{"compound": "In2TeSe", "system": "2D form, -1.5% biaxial strain in its plane", "method": "SevenNet-0 (machine-learned potential)", "total energy per atom referenced to zero strain [meV/atom]": 3.019, "average in-plane stress (tensile positive) [N/m]": -0.851}
{"compound": "CrK2F4", "space_group": "Fmmm, #69", "method": "DFT (PBEsol)", "remark": "not the ground state", "volume per atom [Å3/atom]": 16.2}